Within PBEsol, trigonal ordered Ga$_{0.5}$Al$_{0.5}$Sb in P3m1 (-0.75% axial strain in the [11$\bar{2}$0] direction) is found to have a mean transverse strain of 0.181 %.
rhombohedral ordered In$_{0.75}$Ga$_{0.25}$As in R3m (+3.6% axial strain in the [0001] direction) was studied in PBE, where its mean transverse strain equals -0.717 %.
Within PBE, D022 TaAl3 in I4/mmm (-2% uniaxial strain along [001]) is found to have a mean transverse strain of 0.354 %.
Within PBEsol, rhombohedral Ga1 In1 O3 in R$\bar{3}$ (-0.5% axial strain in the [1$\bar{1}$00] direction) is found to have a mean transverse strain of 0.186 %.
rhombohedral ordered In$_{1.5}$Ga$_{0.5}$O$_{3}$ in R3 (-1.2% axial strain in the [0001] direction) was studied in PBE, where its mean transverse strain equals 0.292 %.
Within PBE, hexagonal Al2 Cu7 Ga2 in P$\bar{6}$m2 (+3% axial strain in the [1$\bar{1}$00] direction) is found to have a mean transverse strain of -0.851 %.
Pt2Si3 in P63/mmc (+2% uniaxial strain along [1-100]) was studied in PBE, where its mean transverse strain equals -0.803 %.
rhombohedral Bi1 Ge1 Sb1 Te4 in R3m (+0.8% axial strain in the [1$\bar{1}$00] direction) was studied in rev-vdW-DF2, where its mean transverse strain equals -0.259 %.